Simulation summary

At the HSE06 level, F12 K4 Mn1 Pd3 (P-1) shows a formation energy of -2.24 eV per atom.

At the r2SCAN+U level, Ag1 F6 K1 Ni2 (Pmn2<sub>1</sub>) shows a maximum local magnetic moment of 1.74 μB, a magnetic polarization J of 0.00 T and an energy of the lowest non-ferromagnetic order relative to the ferromagnetic state of -61 meV per magnetic atom.

According to r2SCAN+rVV10, Ag1 Co1 F6 (P-1) has a magnetization M of 0.00 Bohr magnetons per atom.

At the r2SCAN level, Bi1 Cs1 F6 Rb2 (R3) shows a formation energy of -2.83 eV per atom.

At the r2SCAN+rVV10 level, RbV2HS2 (P4/mmm) shows a V/N of 17.8 Å³/atom.

According to HSE06, Br2 Mg1 Pt1 Te2 (P3m1) has a calculated minimum direct band gap of 1.65 eV.

At the PBE level, Cl6 K2 Ru1 (Fm-3m) shows a V/N of 27.4 Å³/atom.

According to PBEsol+DMFT at 600 K with a fixed double counting, paramagnetic, Cr1 Fe1 Mn6 Ti4 (P-3m1) (double counting: fixed, kelvin: 600) has a paramagnetic DMFT band gap of 0.0 eV, a DMFT mass renormalization of 1.9, a Sommerfeld coefficient γ per formula unit from DMFT of 90.6 mJ/(mol K²), a DMFT long-time local moment along one axis in the paramagnetic state, maximum over sites of 1.0 μB and a largest unscreened (instantaneous) local moment along one axis within DMFT of 2.32 μB.